First-principles data

At the r2SCAN+rVV10 level, BaPdSnBi in Cmcm shows a spectral width of the hyperbolic regime of 0.00 eV and an average interband ε₂ between 800 and 2500 nm of 27.

According to DFT-r2SCAN, TaMo2 in P-3m1 has a spectral width of the hyperbolic regime of 0.00 eV and an average interband ε₂ between 800 and 2500 nm of 34.

According to DFT-r2SCAN, Sr3Ag3Zn8 in Immm has a spectral width of the hyperbolic regime of 0.00 eV and an average interband ε₂ between 800 and 2500 nm of 46.

According to DFT-r2SCAN, ScTi3Rh12 in P4/mmm has a spectral width of the hyperbolic regime of 0.00 eV and an average interband ε₂ between 800 and 2500 nm of 50.

According to DFT-r2SCAN, PdAuGa4 in P4/mmm has a spectral width of the hyperbolic regime of 0.00 eV and an average interband ε₂ between 800 and 2500 nm of 27.

At the DFT-r2SCAN level, Hf6TiIn in P4/mmm shows a spectral width of the hyperbolic regime of 0.00 eV and an average interband ε₂ between 800 and 2500 nm of 48.

According to DFT-r2SCAN, La2Rh3AgGe4 in P-4m2 has a spectral width of the hyperbolic regime of 0.00 eV and an average interband ε₂ between 800 and 2500 nm of 42.

According to DFT-r2SCAN, Ba2MgAg3Zn4 in P-4m2 has a spectral width of the hyperbolic regime of 0.00 eV and an average interband ε₂ between 800 and 2500 nm of 43.

At the r2SCAN+U level, Sr3FeTiO7 in I4mm shows a spectral width of the hyperbolic regime of 0.52 eV and an average interband ε₂ between 800 and 2500 nm of 1.1.

According to DFT-r2SCAN, La2Rh4Ge3Bi in P-4m2 has a spectral width of the hyperbolic regime of 0.00 eV and an average interband ε₂ between 800 and 2500 nm of 35.

According to DFT-r2SCAN, Sc2Ni5B4 in C2 has a spectral width of the hyperbolic regime of 0.00 eV and an average interband ε₂ between 800 and 2500 nm of 35.

At the DFT-r2SCAN level, BaRhPtGe2 in I-4m2 shows a spectral width of the hyperbolic regime of 0.00 eV and an average interband ε₂ between 800 and 2500 nm of 24.

According to DFT-r2SCAN, Zr2Ti5Ni2Al in P4/mbm has a spectral width of the hyperbolic regime of 0.00 eV and an average interband ε₂ between 800 and 2500 nm of 44.

According to DFT-r2SCAN, BaMg11Au in C2/m has a spectral width of the hyperbolic regime of 0.00 eV and an average interband ε₂ between 800 and 2500 nm of 59.

At the DFT-r2SCAN level, Sr3Ni2In3 in C2/m shows a spectral width of the hyperbolic regime of 0.00 eV and an average interband ε₂ between 800 and 2500 nm of 32.

At the r2SCAN+rVV10 level, BiNi2Te3 in P-3m1 shows a spectral width of the hyperbolic regime of 0.00 eV and an average interband ε₂ between 800 and 2500 nm of 43.